formula & symmetry & case & functional & volume [Å³/atom] \\
\hline
Cs2MnCdBr6 & P-3m1 & 1 + 1 superlattice & LDA & 30.6 \\
orthorhombic BaCaCuZn4Ge3 & Pmm2 & 1/1 superlattice & r2SCAN & 19.7 \\
orthorhombic Pt5In & Cmmm & - & PBEsol & 15.6 \\
triclinic Cd3Zn3SeSTe4 & P1 & 2/2 superlattice & PET-MAD-S 1.6 (machine-learned potential) & 29.0 \\